Computed values

| Compound | Symmetry | System | Theory | Remark | Result |
|---|---|---|---|---|---|
| clean (10-10) surface of wurtzite ZnO | - | F atom (in F4W; bonded to W; one of 3 alike) of the adsorbed product of the step WF5* → WF4* + F* (earlier: WF6 dissociates at its bond to F), surface concentration Γ = 0.75 nm⁻² | r2SCAN ΔSCF on r2SCAN+rVV10 geometries | not checked against measurements; the product may have lower forms | initial-state contribution to the F 1s core-level shift relative to F bonded to W in gas-phase WF6 -1.41 eV |
| CoSi2 | Fm-3m | one added atom of phosphorus, in a Co site, the original Co pushed off it | LAK + defect scattering theory | not checked against measurements; a host atom left its site as it relaxed; probably only metastable against splitting into two defects | residual resistivity per atomic percent in the dilute limit 14.0 μΩ cm per at.% |
| adsorbate-free Ta(110) surface | - | ordered monolayer of the phosphonic acid C11H26NO3P (R-PO(OH)2 → RPO3H* + ½ H2, R = 11-aminoundecyl), molecules packed at 4.35 per nm², 1 to a cell | optB88-vdW on rev-vdW-DF2 geometries | not checked against measurements; noisy by about 0.05 eV | bare-substrate work function 4.99 eV |
| an extra Ir atom in amorphous La2Hf2O7 | - | charge +3, Fermi level at mid-gap, mean over cells' lowest sites | HSE06 on r2SCAN geometries | not checked against measurements; a learned potential made the glass; the glass settled further in some cells | solution energy (atomic Ir reference) -3.05 eV |
| amorphous indium zinc oxide with an atomic In:Zn ratio of 1:5 | - | Zn atom (bonded to 4 O; 3.38 Å from the defect) at an O vacancy (charge +2; the missing O was bonded to 4 Zn; nearest metals Zn at 1.9 Å, Zn at 1.9 Å, Zn at 2.1 Å, Zn at 2.3 Å and Zn at 3.4 Å) | LAK on r2SCAN geometries | such values missed their lab check; a learned potential made the glass; includes a lasting rearrangement of the glass | C_Q(⁶⁷Zn) 19.5 MHz |
| In-Ga-Zn oxide (amorphous, 1:3:2 metal atomic ratio) | - | O atom (bonded to 1 In, 1 Ga and 1 Zn; to 1 In, 1 Ga and 2 Zn without the defect; 3.40 Å from the defect) at interstitial H (charge -1; as a hydroxyl; nearest metals Ga at 2.5 Å, Zn at 2.5 Å, Zn at 2.6 Å, Ga at 2.7 Å and In at 2.9 Å) | HSE06 on r2SCAN geometries | such values missed their lab check; a learned potential made the glass; metals trap two of the electrons, and in HSE06 such forms are almost never as stable as charge +1; includes a lasting rearrangement of the glass | C_Q(¹⁷O) -4.34 MHz |
| the aqueous cleavage of the W-N bond of WO2(OH)-NHWO2OH (a cluster model of the oxidised surface of a nitride of W) by HF2⁻ | - | 3 further explicit waters, etchant at 1 mol/L, an alternative to the lowest path found, a path on which the metal first binds the new group | LC-ωPBE-D3(BJ)/SMD//B3LYP-D4 | this method missed its lab check; the metal has fewer neighbors than in many solids, so may react far more easily than its film; the metal may hold too few waters; ωB97M-V's barriers on metals are below measured ones; forms with a further bridge, which can be much lower, were left out | ΔG‡(25 °C, largest rise from reactants or any earlier minimum) 38.8 kJ/mol |
| structurally distorted (100)-oriented cubic TaN with a bare surface | - | C atom (bonded to 3 H and Al) of intact adsorbed AlMe2Cl, surface concentration Γ = 0.65 nm⁻² | r2SCAN on r2SCAN+rVV10 geometries | the thin slab distorts; the surface is metastable, as it has a lower form; the hole is probably overscreened in this small cell | Bader charge on core-ionised C, counting the hole's positive charge -1.38 e; change in adsorbate Bader electron population from the ground state to the core-hole state (overestimates electron transfer) 0.36 |